MgHfZr6 (space group P4/mmm, #123), Zr_Hf^{0}, 32-atom cell, from the pure elements
functional: DFT-PBEsol
formation energy E_f: 0.01 eV

WMo2Cr (space group F-43m), (110) surface, 8.7 Å film
functional: DFT (LDA)
largest single-site spin moment (m_max): 0.908 μ_B

LiMnPO5 (space group P-1, #2), Mn_Li^{0}, 32-atom cell, from the pure elements
functional: DFT-r2SCAN
formation energy E_f: 0.61 eV

ScGeTe3, atomically thin sheet
functional: r2SCAN+SOC
WF: 5.41 eV